compound  symmetry  system  functional  remark  result
Ti2AlN  P6_3/mmc  scandium diffusion via vacancies, replacing aluminum, with an aluminum-site vacancy as its partner  optB86b-vdW on r2SCAN geometries  the same calculation in r2SCAN missed its lab check; an upper bound; diffusion in real samples may be far faster  activation energy of diffusion with equilibrium vacancies, referenced to bulk Al 3.90 eV
Nb4N3  I4/mmm  osmium diffusion via vacancies, Nb sublattice, paired with V_Nb, rich limits at the elemental references or the onset of spontaneous vacancy formation, other compounds not considered  PBEsol on r2SCAN geometries  the same calculation in r2SCAN missed its lab check; diffusion in real samples may be far faster  activation energy for diffusion including vacancy formation in the niobium-rich limit 5.28 eV; activation energy for diffusion including vacancy formation in the nitrogen-rich limit 3.24 eV
ZrB2  P6/mmm  Zn migration by the vacancy mechanism, on Zr's site, paired with a vacancy of Zr, rich limits set by the pure elements or spontaneous vacancies, ignoring other compounds  RPBE on r2SCAN geometries  the same calculation in r2SCAN missed its lab check; may not be converged with the cell's size; diffusion in real samples may be far faster  activation energy for diffusion including vacancy formation in the zirconium-rich limit 9.50 eV; activation energy for diffusion including vacancy formation in the boron-rich limit 6.51 eV
RuAl  Pm-3m  indium diffusion via vacancies, Al sublattice, paired with V_Al, rich limits at the elemental references or the onset of spontaneous vacancy formation, other compounds not considered  r²SCAN  this method missed its lab check; a structure wasn't relaxed in its final electronic state; an upper bound; the vacancy wasn't relaxed in its final electronic state; diffusion in real samples may be far faster  activation energy for diffusion including vacancy formation in the ruthenium-rich limit 5.51 eV; activation energy for diffusion including vacancy formation in the aluminum-rich limit 6.94 eV